compound  space group  case  method  result
In6PAs4Sb  #156  uniaxially strained by -1.2% along [0001]  PBE  mean transverse normal strain 0.272 %
W3GeSi5  Imm2  +1.5% shear strain between [100] and [001]  MACE-MPA-0 (machine-learned potential)  total energy per atom referenced to zero strain 1.677 meV per atom; σ_shear 2.602 GPa
Pb2SSe  -  2D sheet, uniaxially strained in-plane by +1%, normal to a shortest lattice vector  r²SCAN  total energy per atom referenced to zero strain 0.321 meV per atom; uniaxial stress as force per unit width (positive for tension) 0.211 N/m
Ru5Mo3  R32  -  PBEsol  atomic volume 14.4 A^3/atom